La2AuZnAg2 (Cm) was studied in r2SCAN, where its ΔEf equals -0.5 eV per atom.
cubic As₄Ge₃ (I4̄3d, #220) was studied in r2SCAN, where its ΔEf equals 0.2 eV per atom.